## beta-NiH (001), slab thickness = 11.2 Å
PBE results
vacuum work function: 4.80 eV

## TiPtSTe3 in Pm, sheet, 1 layer
PBE+D3(BJ) results
remark: doubtful
vacuum work function: 4.35 eV